With r²SCAN+rVV10, we obtain for Ba2OSe [#31] a convex hull distance ΔE_hull of 104 meV/atom, a cohesion energy of 5.01 eV/atom and a ρ of 5.38 g/cm³.

With r²SCAN, we obtain for K(HF)(H2PO4) [#14] a splitting of the top two valence bands of 0.00 eV.

Calculations on Rh3Cu [C2/m] with r²SCAN yield a small-sphere absorption in water over the 400–700 nm range of 8.3 μm²/μm³ and a small-sphere absorption in water over the 700–1350 nm range of 1.6 μm²/μm³.

Calculations on Ca2Pt2Au [#15] with r²SCAN yield a NN Pt–Pt separation of 2.63 Å, a first-neighbor distance r(Pt–Au) of 2.71 Å and a first-neighbor distance r(Ca–Pt) of 2.96 Å.